* PdSeS (P2_12_12_1): r²SCAN+rVV10 and r²SCAN C44 5.0 GPa, C55 8.7 GPa, C66 57.7 GPa
* K2SnO2 (P2_12_12_1): DFT (r2SCAN) C44 16.2 GPa, C55 12.1 GPa, C66 21.4 GPa
* Ca2LaRuO6 (Pc): r²SCAN and HSE06 C46 6.0 GPa
* BaCu2GeS4 (P3_121): DFT (r2SCAN) C11 107 GPa, C12 38.7 GPa, C13 42.3 GPa, C33 109 GPa, C44 33.9 GPa, C14 0.2 GPa
* Sn4SeS3 (Pm): r²SCAN+rVV10 and r²SCAN C44 24.3 GPa, C55 23.7 GPa, C66 37.1 GPa, C15 0.7 GPa, C25 0.4 GPa, C35 0.5 GPa
* La3PSe6 (Cmc2_1): r²SCAN+rVV10 and r²SCAN C44 12.2 GPa, C55 9.3 GPa, C66 18.9 GPa
* Sr3Co2NbO9 (C2): r²SCAN+U and HSE06 C11 264 GPa, C12 80.1 GPa, C13 79.9 GPa, C22 257 GPa, C23 81.6 GPa, C33 276 GPa
* Ba5(BO3)3Br (C2221): DFT (r2SCAN) C11 123 GPa, C12 42.9 GPa, C13 51.2 GPa, C22 89.3 GPa, C23 51.0 GPa, C33 90.5 GPa
* ordered Sr0.5Ca0.5CO3 (Pmc2_1): DFT (r2SCAN) C44 29.7 GPa, C55 32.5 GPa, C66 19.2 GPa
* NaHSO4·H2O (Cc): DFT (r2SCAN) C46 -1.6 GPa
* InB4O7 (Pmn21): r²SCAN and HSE06 C11 307 GPa, C12 60.8 GPa, C13 49.6 GPa, C22 320 GPa, C23 40.4 GPa, C33 364 GPa
* SrO3 (Aea2): DFT (r2SCAN) C44 16.8 GPa, C55 26.1 GPa, C66 32.5 GPa